Experiment gives Fe3Al (Fm-3m) a saturation moment per atom of 1.3 μB. At the r2SCAN level, Fe3Al (Fm-3m) shows a net magnetic moment of 1.75 μB/atom.